Computed values

α-cristobalite SiO2(101) with 4.9 NH2 per nm², etch step (*O)SiF3 + HF(g) + NH3(g) → *OH + NH3(g) + SiF4(g) (HF breaking the last Si-O back bond, with NH3 as the proton's relay; once the site has reacted with 2 HF), 1.63 nm² cell / r2SCAN+rVV10 (remark: this method missed its lab check on barriers; the surface is metastable, as it has a lower form) / E_act (from an intermediate) 0.74 eV / TS energy relative to isolated reactants -0.95 eV / reverse activation energy from an intermediate 0.72 eV
gas-phase oxidative addition of H2S to RhH(CO)3 to form RhH2(SH)(CO)3 / ωB97X-D3(BJ) / entropy of the singlet transition state relative to the separated reactants at 298 K and 1 bar -147.3 J/(mol K) / ZPE correction to the singlet barrier height measured from the isolated reactants 4.0 kJ/mol
Re_n (n = 5) on bare rutile-phase TiO2(110), lowest form found, unreacted with the surface / r2SCAN+rVV10 (remark: this method missed its lab check; rests on an intact structure that is metastable against reacting with the surface; depends on the slab's thickness) / Eb/n relative to isolated adatoms (positive = attractive) 2.44 eV / adatom detachment energy (one atom, final state an isolated adatom) 3.23 eV
Ho-substituted Pbca Hf0.5Zr0.5O2 (antipolar orthorhombic), Ho/(all cations) = 12.5%, compensating O vacancy site fraction = 3.12%, stress-free, one quasi-random Hf14Zr14Ho4O62 cell / r2SCAN (remark: not checked against measurements) / energy relative to the polar o-phase (Pca2_1) -0.5 meV per formula unit